Computed values

Formula  Case  Theory  Remark  Log10 of the uptake rate on NH-covered TiN over that on SiOCH (150 °C)  Log10 of the uptake rate on NH-covered TiN over that on SiOCH (250 °C)  Log10 of the uptake rate on NH-covered TiN over that on SiOCH (350 °C)
TiN(111), with a full layer of NH in the places of the next N versus methylated amorphous SiO2 (a model of SiOCH), with 2.8 Si-CH3 and 1.4 OH per nm²  initial uptake of bis(ethylcyclopentadienyl)ruthenium after the inhibitor (dimethylamino)trimethylsilane (100 Pa; a full layer wherever it stays), precursor partial pressure 10 Pa  transition-state theory on optB88-vdW//r2SCAN+rVV10 (no better than guessing on published processes)  r2SCAN+rVV10 missed its lab check on sticking probabilities; first steps on ideal surfaces, not a film's selectivity; one patch of a glass that a learned potential made; the slab may have a lower form; this approach missed its lab check on selectivity; uptake on NH-covered TiN may be too low  -1.1  -1.7  -1.9